Simulation summary

layered LiCoO2 [No. 166] (uniaxial ε_[0001] = +1.5%, ε⊥ = 0) was studied in vdW-DF-cx, where its total energy per atom referenced to zero strain equals 1.267 meV/atom and its uniaxial stress (tension positive) equals 3.243 GPa.